* extra oxygen atom in an interstitial position near the boundary between HfO2 (amorphous) and MoS2 (monolayer), at a depth of 3.7 Å in amorphous HfO2 from interface 2, bonded to 1 Hf + 1 O for q = +1 and to 3 Hf for q = -2: HSE06+D3(BJ) (remark: one site in one model; shallow levels aren't counted; the defect moves or rebonds away from this site; its depth differs with its charge) stable charge with the Fermi level at the VBM of monolayer MoS2 0.00 e, stable charge with the Fermi level at the CBM of monolayer MoS2 -2 e